{"compound": "rhombohedral Zn2SiO4", "space_group": "R-3", "method": "r²SCAN", "hole effective mass mh* harmonically averaged over directions [m₀]": 2.889}
{"compound": "rock-salt GaN", "system": "Al-on-Ga substitution, 3.7% Al doping", "method": "HSE06", "unit-cell edge length a [angstrom]": 4.203, "average bond length at the dopant site (6 nearest neighbors) [angstrom]": 2.066, "change in average atomic volume [%]": -0.431}
{"compound": "(101)-oriented tetragonal Mg4IrCu surface", "space_group": "P4/mmm", "system": "9.1 Å thick", "method": "HSE03", "remark": "doubtful: it includes the strain energy of another functional's geometry", "surface energy σ [J m-2]": 1.17}
{"compound": "(101)-oriented tetragonal La2SbO2 surface", "space_group": "I4/mmm", "system": "11.5 Å thick", "method": "LDA", "remark": "doubtful", "work function φ [eV]": 2.22}